With DFT-r2SCAN, we obtain for NbRh3 on 3C-SiC(001) an interface energy of 1.39 J/m².
Calculations on the ScAu–SiGe (001) interface with DFT-r2SCAN yield an interface energy of 0.27 J/m².
With DFT-r2SCAN, we obtain for the LaC2–BAs (001) interface an interface energy of -0.56 J/m².
With DFT-r2SCAN, we obtain for the CoGa–CdZnTe2 (001) interface an interface energy of 0.77 J/m².
With DFT-r2SCAN, we obtain for the PdCoO2–GaAs (110) interface an interface energy of -1.36 J/m².
With DFT-r2SCAN, we obtain for the YIr–Si (110) interface an interface energy of 0.08 J/m².
Calculations on the ZrGe–3C-SiC (110) interface with DFT-r2SCAN yield an interface energy of 2.21 J/m².
Calculations on GdB2 on BP(001) with DFT-r2SCAN yield an interface energy of 0.96 J/m².